Calculated properties

[PET-OMat-S (machine-learned potential)] Rb4VS4 in #215, neutral missing vanadium atom (Va_V), 36-atom cell, from the pure elements: defect formation enthalpy ΔHf = 1.66 eV
[PBEsol] (110)-oriented CoCuAl surface in #216, 7.9 Å film (remark: doubtful: the cells may differ in a second way, such as a distortion that only some of them made, so their differences needn't come from the stated change): density of states within about 0.2 eV of the Fermi energy = 0.890 states/eV per atom, spin polarisation near the Fermi level = -36.63 %, largest local spin magnetic moment μ_spin = 1.396 Bohr magnetons
[WC] (010)-oriented CoCuGeSi surface in #31, 5.6 Å film: theoretical energy gap = 0.00 eV
[PBEsol] (100)-oriented YFe2Si2 surface in #139, 7.8 Å film (remark: doubtful): average distance from each atom to its closest neighbor = 2.377 Å, film thickness (nucleus to nucleus) = 6.011 Å, shortest nearest-neighbor distance = 2.210 Å
[HSE03] AlBNP in #156, neutral boron-on-phosphorus antisite defect (B_P), under -1% of biaxial strain in the (0001) plane (on the ordered crystal's own axes), 36-atom cell: theoretical max. energy gap near EF = 1.049 eV, theoretical HOMO-LUMO energy gap ΔEHL = 0.000 eV
[HSE06@PBE] Cs6InAs3 in P21/m, (010) surface, 6.5 Å film: theoretical energy gap = 0.72 eV
[PBEsol] ordered PbS0.75Se0.25 in #47: E_form = -0.54 eV atom⁻¹
[PBE] (010)-oriented WNbO4 surface in #65, 14.1 Å film: E_vac − EF = 5.07 eV
[r2SCAN+rVV10] AlAs, (10-10) slab, about 14 Å thick, with Sb for the outermost As: ionisation energy = 4.66 eV
[r²SCAN] (100)-oriented CrCS surface in #31, 7.2 Å film (remark: doubtful: the cell's symmetry or starting geometry may have kept it from a lower structure): E_vac − EF = 4.89 eV
[LDA] HfPtS4, two-dimensional crystal (remark: doubtful: it includes the strain energy of another functional's geometry): E_form = -1.05 eV atom⁻¹
[HSE06@PBE] low cristobalite (SiO2), neutral hydrogen at an interstitial site (H_i), 24-atom cell: theoretical max. energy gap near EF = 5.028 eV, theoretical HOMO-LUMO energy gap ΔEHL = 5.028 eV, net spin magnetization integrated over the cell = 1 Bohr magnetons, largest local spin magnetic moment μ_spin = 0.262 Bohr magnetons [experimental value: undoped SiO2 (α-quartz, P3121): band gap = 8.9 eV]
[PET-OMAD-S (machine-learned potential)] Ta4Nb2N3 in #12: bulk modulus K = 255 GPa
[PBE] (010)-oriented ordered Zr0.5Ti0.5WN surface in #38, 3.5 Å film: surface energy per unit area = 2.45 J/m^2
[PBEsol] RuNiSi2 in Pmn21, (100) surface, 9.0 Å film: E_vac − EF = 4.75 eV
[PBE] Ni2GeSi in P21/m, In substituting for Si, 1 in 8 (remark: doubtful: it includes the strain energy of another functional's geometry): substitution energy = 1.14 eV
[rev-vdW-DF2] Sc2Ge2Se5 in P-3m1, sheet, 2 layers: average distance from each atom to its closest neighbor = 2.718 Å, vertical distance between the top and bottom atoms = 28.75 Å, average layer spacing d_avg = 15.95 Å
[r²SCAN] (110)-oriented zinc-blende GaBi surface, 11.2 Å film: surface energy per unit area = 0.41 J/m^2
[PBEsol] Ti2WAl9 in #123, neutral missing aluminum atom (v_Al) (site 4 of 4), 24-atom cell: mean outward displacement of first-shell atoms from the defect site = -0.016 Å, maximum displacement of a host atom from its unrelaxed position = 0.108 Å
[PBE] (10-10)-oriented ScHfSi surface in #194, 12.1 Å film: E_vac − EF = 3.40 eV
[PBE0@PBE] calcite CaCO3, neutral lithium at an interstitial site (Li_i), 40-atom cell: theoretical HOMO-LUMO energy gap ΔEHL = 3.587 eV, net spin magnetization integrated over the cell = 1 Bohr magnetons, largest local spin magnetic moment μ_spin = 0.198 Bohr magnetons
[PBEsol] YSi2TaO8 in #82: volume per atom = 9.9 A^3/atom
[PBE] Sb2Se2S, sheet (remark: doubtful: it includes the strain energy of another functional's geometry): E_form = -0.21 eV atom⁻¹
[r2SCAN+D3(BJ)-ATM] TiO2 in #152, phosphorus-on-oxygen substitution (P_O), 1 in 18: net spin magnetization integrated over the cell = 1 Bohr magnetons, largest local spin magnetic moment μ_spin = 0.408 Bohr magnetons